DFT results

Within r²SCAN, hexagonal ZnCeGe (space group P63/mmc) (remark: doubtful) is found to have an E_form of -0.73 eV atom⁻¹.
Within r²SCAN, BaEr2NiO5 (space group Immm) is found to have an E_form of -3.10 eV atom⁻¹.
HfSiC2 (space group P-4m2) was studied in PBEsol, where its E_form equals 0.01 eV atom⁻¹.
Within HSE06, tetragonal NiFe4Ti5 (space group P4/mmm) is found to have an E_form of -0.05 eV atom⁻¹.
Within mBEEF, CaLaAl4 (space group F-43m) is found to have an E_form of -0.42 eV atom⁻¹.
Within MACE-MPA-0+D3(BJ) (machine-learned potential), orthorhombic SnSSe (space group Pmc21) is found to have an E_form of -0.48 eV atom⁻¹.
Within HSE06, ScIn3AlN5 (space group R3m) is found to have an E_form of -0.52 eV atom⁻¹.
trigonal ordered Al0.5In0.5SiTe3 (space group P312) was studied in r2SCAN+D3(BJ), where its E_form equals -0.31 eV atom⁻¹.
trigonal MoZrCN (space group P3m1) was studied in PET-OMat-S (machine-learned potential), where its E_form equals -0.42 eV atom⁻¹.
Within MACE-MPA-0 (machine-learned potential), monoclinic HgKO (space group C2/m) is found to have an E_form of -0.81 eV atom⁻¹.
Within r²SCAN, orthorhombic Al6Ta5 (space group Cmmm) is found to have an E_form of -0.23 eV atom⁻¹.
Within PBEsol, tetragonal ordered Sn3PbTe0.5Se3.5 (space group I4/mmm) is found to have an E_form of -0.43 eV atom⁻¹.